Calculated properties

Task: estimate the HSE06 result for the (100) facet of MgZnO$_2$ [P$\bar{4}$m2, #115] (slab thickness = 11.3 Å).
Answer: surface energy per unit area 1.2 J m⁻²

Task: estimate the PET-OMAD-S (machine-learned potential) result for the (010) facet of Ag$_2$SnSe$_2$Te [Cmc2$_1$, #36] (slab thickness = 11.3 Å).
Answer: surface energy per unit area 0.2 J m⁻²